Simulation summary

r²SCAN+rVV10 with HSE06 band edges run on molybdenum disulfide (0001) (R3m)/cadmium selenide (111)A (F4̄3m) heterojunction finished: valence offset (film less substrate) = -0.44 eV, conduction offset (film less substrate) = -0.42 eV
r²SCAN+rVV10 with HSE06 band edges run on yttrium scandate (110) (Pnma)/ScAl₃N₄(010) (Cm) [wurtzite (11-20)] heterojunction finished: valence offset (film less substrate) = -0.85 eV, conduction offset (film less substrate) = 0.41 eV